Calculated properties

compound & symmetry & functional & Rb root mean square displacement (1D RMSD) at 298 K [Å] & H root mean square displacement (1D RMSD) at 298 K [Å] & Cl root mean square displacement (1D RMSD) at 298 K [Å] \\
\hline
Rb6H5Cl & C2/m & r²SCAN+rVV10 & 0.177 & 0.218 & 0.166 \\